Calculated properties

Q: What does EAM (force field) give for TaW7 (Cmmm, no. 65)?
A: The bulk modulus K is 293 GPa.

Q: What does rev-vdW-DF2 give for Sn4C3Ge (P3m1, no. 156)?
A: The density of electronic states g(E) within roughly 0.2 eV on either side of the Fermi level is 0.262 states/eV per atom.